First-principles data

Calculations on an O atom (bonded to 2 In and 2 Ga at 1.90 to 2.26 Å) in a-InGaZnO4 (melt-quench model no. 8, without defects) with DFT (r2SCAN) (remark: such values missed their lab check; a learned potential made the glass) yield a quadrupole coupling C_Q of ¹⁷O of 2.43 MHz and a field-gradient asymmetry η of 0.36.
Calculations on an O vacancy in amorphous Ga-Zn oxide (Ga:Zn = 1:5) (mean over samples) with HSE06 (relaxed in HSE06) + transition-state theory with r2SCAN prefactors (remark: a learned potential made the glass; not checked against measurements) yield an activation energy of the defect's diffusivity (charge +2, 100 to 400 °C) of 1.52 eV.
Calculations on tetrakis(dimethylamido)molybdenum adsorbed on bare TiN(100) surface (supercell area of 1.16 nm²) with transition-state theory on r2SCAN+rVV10 (remark: not checked against measurements; crowded by its periodic images) yield a Arrhenius activation energy of molecular desorption (250 °C) of 3.17 eV, a log10 of the prefactor of molecular desorption in s⁻¹ (250 °C) of 22.4, a log10 of the rate constant of molecular desorption in s⁻¹ (150 °C) of -15.4, a log10 of the rate constant of molecular desorption in s⁻¹ (250 °C) of -8.1, a log10 of the rate constant of molecular desorption in s⁻¹ (350 °C) of -3.3 and a log10 of the rate constant of molecular desorption in s⁻¹ (450 °C) of 0.2.
Calculations on RuCp2 adsorbed on diamond(100)-(2×1), with one H on each dimer atom (molecularly adsorbed at 0.99 per nm²) with ωB97M-V//r2SCAN+rVV10 (remark: not checked against measurements) yield an adsorption energy (negative if bound) of -0.58 eV.
Calculations on gaseous TaF5(PMe3)⁻ (doublet, anion of: pentafluoro(trimethylphosphine)tantalum) with ωB97X-D3(BJ) yield a largest F-Ta-P angle of 176 degrees.
With r2SCAN with HSE06 band edges, we obtain for interstitial C in HfO2 [Pca21] (remark: a lower state may be missing; a charge may not be stable; the host's gap may be too narrow) a transition level above valence band (+2/+1) of 3.08 eV, a transition level below conduction band (+2/+1) of 3.01 eV, a transition level above valence band (+1/0) of 3.23 eV and a transition level below conduction band (+1/0) of 2.86 eV.
With HSE06 on r2SCAN geometries, we obtain for an In atom (neighbours O at 2.04, 2.06, 2.11 and 2.18 Å; nearest metal Ga at 3.06 Å; 2.29 Å from the defect) at an O vacancy (charge +1; the missing O was bonded to 2 In, 1 Ga and 1 Zn; nearest metals Ga at 1.6 Å, In at 2.2 Å, In at 2.3 Å, Zn at 2.6 Å and Ga at 3.2 Å) in amorphous 3:1:1 indium-gallium-zinc oxide (remark: not checked against measurements; a learned potential made the glass; the structure isn't a minimum in HSE06; it may ionize in a larger cell; this method's Ga and In couplings were 30 to 70% too small in two measured radicals; the isotropic part lacks core polarization; this form is never the stable one in HSE06) an isotropic ¹¹⁵In hyperfine coupling of 263 MHz, a principal ¹¹⁵In hyperfine value (smallest in size) of 255 MHz, a principal ¹¹⁵In hyperfine value (middle in size) of 257 MHz and a principal ¹¹⁵In hyperfine value (largest in size) of 277 MHz.
Calculations on the etch step (*Si)2(*SiH)CH + HCl(g) → (*Si)(*SiH)CH2 + *SiCl (HCl breaking the C-Si back bond; C in place of the reacting Si atom) on Si(100)-(2×1), with one H on each dimer atom (1.18 nm² cell) with HSE06-D3(BJ)//r2SCAN+rVV10 with a CCSD(T) cluster correction (remark: not checked against measurements) yield an adsorption energy before reaction (negative if bound) of -0.22 eV and a reaction energy (from the separated reactants to the product) of -0.28 eV.
With DFT (r2SCAN), we obtain for a N interstitial (N_i) in HfZrO4 (HZO) [Pc] (polar orthorhombic phase, Hf and Zr in alternate (001) planes, charge +1, C1 symmetry, atom: the defect's N, with 2 O, 1 Zr and 1 Hf as neighbours) a single-atom (Einstein) wavenumber (stiffest axis, with all other atoms held) of 893 cm-1, a single-atom (Einstein) wavenumber (middle axis, with all other atoms held) of 622 cm-1 and a single-atom (Einstein) wavenumber (softest axis, with all other atoms held) of 518 cm-1.
Calculations on the gas-phase ion-pair formation e⁻ + TaF2(OH) → TaF2⁺ + OH⁻ + e⁻ with PBE0-D3(BJ)//ωB97X-D3(BJ) (remark: not checked against measurements) yield a thermochemical threshold energy at 0 K of 11.84 eV.
With harmonic transition-state theory on rev-vdW-DF2, we obtain for the reaction AlH(CH3)2Cl* + Rh(CO)2* → Al(CH3)2Cl* + RhH(CO)2* on Al/Rh-terminated RhAl(110) (remark: this method missed its lab check on barriers; the saddle has no imaginary mode on a rigid slab; the barrier may be far too high, as the path may not begin at the reactant's lowest pose) a log10 of the backward rate constant in s⁻¹ (300 °C, per site at unit coverages) of 8.0.
With transition-state theory on HSE06-D3(BJ)//r2SCAN+rVV10, we obtain for the reaction O-H* + MoCp2H2 → O-MoH2(C5H5)* + CpH (MoCp2H2 = bis(cyclopentadienyl)dihydridomolybdenum) on amorphous TiO2 with 4.1 OH/nm² (surface cell area 1.46 nm², p = 10 Pa) (remark: r2SCAN+rVV10 missed its lab check on sticking probabilities; a lower path may exist; one patch of a glass that a learned potential made; with estimated vibrations) a log10 of the rate constant of the reaction from the adsorbed state in s⁻¹ (250 °C) of -3.5.
Calculations on wurtzite AlN with B on 4.17% of the cation sites and Y on 4.17% of the cation sites (stress-free, one quasi-random Al44B2Y2N48 cell, single domain) with hybrid DFT (HSE06) (remark: not checked against measurements) yield a piezoelectric constant e33 of 1.57 C/m², a piezoelectric constant e31 of -0.60 C/m², a piezoelectric constant e15 of -0.33 C/m² and a piezoelectric constant e31,f of a clamped film of -1.11 C/m².
With r2SCAN+rVV10, we obtain for the reaction Si-O + NH3 → Si-NH2 + H-O of one molecule with one Si-O bond in Si27C18O45H54 supercell representing low-k OSG (SiCOH) with 2 terminal methyls per 3 Si (single reaction site picked for a low TS: breaking bond 1.63 Å, first shell of attacked Si 4 O, first shell of leaving O 2 Si, angle at leaving atom 126°) (remark: not checked against measurements; the glass is a bond-switching model) an energy of the molecule beside the bond before it reacts (relative to the free gas and the empty glass) of -0.41 eV.
Calculations on an O–C defect pair (O_i–C_Al) in alpha-aluminum oxide (charge +2, C1 symmetry, local vibrational mode: the 2nd highest of 5) with DFT (r2SCAN) (remark: its lab check passed, but had no case like this) yield a harmonic wavenumber of 1101 cm-1, a harmonic wavenumber (¹³C in place of ¹²C at the defect's C) of 1071 cm-1, a harmonic wavenumber (¹⁸O in place of ¹⁶O at the defect's O) of 1099 cm-1 and a harmonic wavenumber (¹⁸O in place of ¹⁶O at an O 1.37 Å from the defect's C) of 1094 cm-1.
Calculations on As on the O site (As_O) in α-quartz silicon dioxide [P3_221] (N↑ − N↓ equivalent to 0 μB at q = +1 and 1 μB at q = 0) with DFT (r2SCAN) (remark: the spin is unsure; a lower state was found; such barriers missed their lab check, and real ones can be far lower) yield a classical capture barrier from the configuration-coordinate curves (hole capture at charge 0) of 0.22 eV and a Marcus capture barrier (hole capture at charge 0) of 0.11 eV.
Calculations on a single gas-phase pair of neutral C and Br atoms (lowest state found, referenced to the free atoms) with scalar-relativistic LDA (remark: not checked against measurements) yield an interaction energy (0.125 Å apart) of 9928.0 eV, an interaction energy (0.15 Å apart) of 7150.9 eV, an interaction energy (0.2 Å apart) of 4093.4 eV, an interaction energy (0.25 Å apart) of 2606.2 eV, an interaction energy (0.3 Å apart) of 1783.1 eV and an interaction energy (0.35 Å apart) of 1238.8 eV.
Calculations on the (001) surface of PtSi [Pnma] (outer planes as cut: Si/Pt/Pt/Si at depths of 0.0/0.7/1.3/2.0 Å, axes: 5.7 × 3.6 × 6.0 Å) with RPBE//rev-vdW-DF2 (remark: not checked against measurements) yield a surface energy of 1.26 J/m².
Calculations on the etch step *Pt + *F → PtF(g) (the Pt is an adatom, and takes F from the terrace) on Pt(111) with a terrace F density of 0.9 per nm² (cell area 1.07 nm²) with transition-state theory on r2SCAN+rVV10 (remark: not checked against measurements; another form of the site takes a further ligand with no barrier; its electronic state is in doubt; the products lie above the transition state; the saddle may be that of another motion) yield a log10 of the rate constant of crossing the barrier in s⁻¹ (25 °C) of 8.8, a log10 of the rate constant of crossing the barrier in s⁻¹ (250 °C) of 10.3 and a log10 of the rate constant of crossing the barrier in s⁻¹ (600 °C) of 11.2.
With RPBE//rev-vdW-DF2, we obtain for Al(N(CH3)2)Cl adsorbed on Al-terminated RuAl(100) (remark: the same calculation in rev-vdW-DF2 missed its lab check) a formation energy (against Al(s), CH4(g), NH3(g), HCl(g) and H2(g)) of 0.39 eV.
Calculations on SiHI3(ads) on hex. MoSi2(10-11) (Si-term.) with r2SCAN+rVV10//rev-vdW-DF2 (remark: the same calculation in rev-vdW-DF2 missed its lab check) yield an adsorption energy (negative if bound) of -0.70 eV and a formation energy (against HI(g), SiH4(g) and H2(g)) of -2.81 eV.
Calculations on the gas-phase reaction Sb(SiMe3)Cl2 → SbCl2 + SiMe3 with a collision-limit estimate on ωB97M(2)//PBE0-D3(BJ) (remark: not checked against measurements) yield a log10 of an upper bound on the high-pressure rate constant in s⁻¹ (200 °C) of -8.9, a log10 of an upper bound on the high-pressure rate constant in s⁻¹ (300 °C) of -4.0 and a log10 of an upper bound on the high-pressure rate constant in s⁻¹ (400 °C) of -0.6.
Calculations on solid Zn(tmeda)Cl2 (molecular crystal, space group P21/c, 4 formula units per primitive cell) with rev-vdW-DF2 yield a mean Zn-Cl bond length of 2.230 Å, a mean Zn-N bond length of 2.114 Å, a shortest intermolecular Cl-H contact of 2.70 Å, a shortest intermolecular H-H contact of 2.25 Å and a shortest intermolecular Cl-C contact of 3.57 Å.
Calculations on single Cr atom on freestanding monolayer 1H-MoSe2 with one Mo and its six coordinating Se atoms removed (at the highest point of the minimum-energy path through the sheet) with r2SCAN+rVV10 yield a distance from the sheet's mid-plane of 0.36 Å, a Bader charge of Cr of 0.61 e, a Hirshfeld moment of Cr of 4.01 μB, a net spin moment of 0 μB, a shortest Cr-Mo distance of 2.99 Å and a deformation energy of the sheet of 1.08 eV.
With RPBE, we obtain for a single Ru adatom on Mo(110) with Al in a quarter of its top layer (remark: the same calculation in r2SCAN+rVV10 missed its lab check on metal adatoms; the added element's arrangement is assumed) an adsorption energy from the free atom (negative if bound) of -5.495 eV.
With BEEF-vdW on rescaled rev-vdW-DF2 geometries, we obtain for the NbSi2(10-12) slab with one Ru atom substituted at the Nb site 1.2 Å below its Si-terminated surface (remark: the same calculation in rev-vdW-DF2 missed its lab check on pure metals) a substitution energy (Ru taken from solid Ru, Nb returned to solid Nb) of 0.04 eV and a segregation energy (from the like site 4.1 Å deep, negative if this site is favored) of -0.62 eV.
With DFT (r2SCAN), we obtain for an O interstitial (O_i) in ZrSi2 (zirconium disilicide) [Cmcm] (remark: not checked against measurements) a formation energy relative to that of O's most stable site (extreme Zr-rich limit, where a native defect costs no energy) of 0.99 eV, a formation energy relative to that of O's most stable site (extreme Si-rich limit, where a native defect costs no energy) of 0.44 eV and a formation energy relative to that of O's most stable site (chemical potentials midway between their two extremes) of 0.21 eV.
Calculations on the etch step *RuO3 + *F → RuO3F(g) (the Ru is an adatom, and takes F from the terrace) on Ru(0001) with a terrace F density of 4.0 per nm² (cell area 1.01 nm²) with RPBE//r2SCAN+rVV10 (remark: not checked against measurements; other bonds change too; the path was followed in a higher electronic state) yield a reaction energy (to the adsorbed products, before desorption) of 0.37 eV.
Calculations on gaseous Ta(OMe)3⁺ (doublet, cation of: trimethoxotantalum) with ωB97X-D3(BJ) yield a Ta-O distance (center to ligand) of 1.827 Å and a O-Ta-O angle of 120 degrees.
With B3LYP-D4/C-PCM, we obtain for the first transition state in the aqueous cleavage of the Si-N bond of Si(NHSiH3)2F-NHSiH3 (a cluster model of silicon nitride) by acid hydrolysis with H3O⁺ (3 further explicit waters, etchant at 1 mol/L, associative path; at this point: Si-O forms) a Si-N distance (bond to the leaving group) of 1.687 Å, a magnitude of the imaginary frequency of 50 cm-1, a Si-O distance (forming bond) of 2.744 Å and an angle between the forming bond and the bond to the leaving group of 79 degrees.
Calculations on an In atom (with a share of the trapped electrons; neighbours O at 2.17, 2.19, 2.23 and 2.28 Å; nearest metal Zn at 2.66 Å; 1.89 Å from the defect) at an O vacancy (charge 0; the missing O was bonded to 1 In, 1 Ga and 2 Zn; nearest metals Zn at 1.6 Å, In at 1.9 Å, Zn at 2.3 Å, Ga at 2.5 Å and Zn at 3.2 Å) in amorphous 1:1:2 indium-gallium-zinc oxide with HSE06 ΔSCF on r2SCAN geometries (remark: not checked against measurements; a learned potential made the glass; it may ionize in a larger cell; includes a lasting rearrangement of the glass) yield a core-level In 3d binding-energy shift (relative to its element's mean in the defect-free film) of -0.69 eV.
With r2SCAN+rVV10//rev-vdW-DF2, we obtain for the reaction Ir(EtCp)(chd)* + O* → Ir(cyclo[CH2CHCHCHCHCH])(EtCp)* + OH* on Ir(211) (chd: 1,3-cyclohexadiene) (remark: this method puts whole depositions too far uphill) a reaction energy (each species adsorbed separately) of -1.18 eV.